BiSn3Sc2 in No. 141, Ge substituting for Sn (Ge_{Sn}) (next to 2 Bi, 6 Sc and 4 Sn), 1/12 substitution / r²SCAN / cell parameter a: 4.286 Å / unit-cell parameter c: 31.86 Å / mean dopant-site bond length (CN = 12): 3.276 Å / ΔV_atom/V_atom: -1.234 %
chalcopyrite zinc germanium phosphide, B substituting for Ge (B_{Ge}), 1/8 substitution / r²SCAN / cell parameter a: 5.384 Å / unit-cell parameter c: 10.62 Å / mean dopant-site bond length (CN = 4): 2.038 Å / ΔV_atom/V_atom: -3.353 %